DFT results

[PET-OMat-S (machine-learned potential)] GaAl3Sb2As2 (Amm2): bulk modulus = 56 GPa
[r²SCAN] YScCu2O2Te2 (P4mm): unit-cell parameter a = 3.892 angstrom, unit-cell parameter c = 9.388 angstrom, D_calc = 6.400 g/cm^3, average distance from each atom to its closest neighbor = 2.406 angstrom, average nearest-neighbor distance around Te (CN = 4) = 2.649 angstrom